Formula  Symmetry  Case  Theory  Remark  Result
ScInAl2N4  P-42m  -  rVV10  doubtful: it includes the strain energy of another functional's geometry  formation energy -1.09 eV per atom
ReMoC₂S₂  P2/m  -  SevenNet-l3i5 (machine-learned potential)  -  minimum optical phonon frequency ω_min at the Γ point (imaginary modes negative) -174.3 cm^-1
molybdenum diselenide (MoSe₂)  -  2D sheet  MS2  -  E_vac − E_CBM 3.93 eV
PtTi₂Ba₄O₁₀  Cmce  +3% axial strain in the [010] direction  PBE  doubtful  electron band mass 1.42 m0
NiCuAl  P3m1  -  EAM (force field)  doubtful: it relaxed to a cell whose proportions differ from the given one's by over 8%  arithmetic mean of the Voigt and Reuss shear moduli 24.63 GPa; Young's modulus (Voigt–Reuss–Hill average) 65.83 GPa; elastic stiffness constant C11 109.5 GPa; elastic stiffness constant C12 48.88 GPa; elastic stiffness constant C13 39.05 GPa; elastic stiffness constant C33 131.1 GPa
Li₂ClBr  P3m1  biaxially strained by +2% in the (0001) plane  PBEsol  -  strain component in the direction normal to (0001) -2.339 %
TiMg₂GeO₆  R3  +0.8% axial strain in the [0001] direction  SCAN  -  reciprocal of the direction-averaged inverse hole effective mass 1.521 m0
CoWTa  P3m1  constrained to the TaWMo lattice  PBE  -  average nearest-neighbor distance 2.661 Å; mean distance d_avg of the 12 nearest atoms from the Co site 2.856 Å
MoWSe₄  -  2D sheet, ε_biax = -1.2% in plane  PBE  -  computed bandgap 1.50 eV
Ni₂BaAs₂  I4/mmm  under 20 GPa  SCAN  -  DOS near EF (about ±0.2 eV) 0.510 states/eV per atom
Sn₂GeSi₃N₈  Pm  biaxially strained by +2.25% in the (001) plane  r2SCAN  -  computed bandgap 2.34 eV
Cd₂Ru₂LaB  P4/mmm  biaxially strained by +3% in the (001) plane  optB88-vdW  -  computed bandgap 0.00 eV
MoW₂N₃  Imm2  Imm2 chemical order, 50% hetero-pairs  r2SCAN  -  length of lattice vector a 2.860 Å; unit cell dimension b 17.28 Å; c 4.960 Å; density ρ 13.70 g/cc; average nearest-neighbor distance 2.163 Å
TaPb₂ScS₆  Fm3̄m  -  PBE  doubtful: it includes the strain energy of another functional's geometry  formation energy -0.85 eV per atom
TaNb₂VO₈  Cmm2  -  PBEsol  -  formation energy -2.66 eV per atom
Pb₂CdMgO₄  P4mm  under 2 GPa  rev-vdW-DF2  -  relative volume variation -7.322 %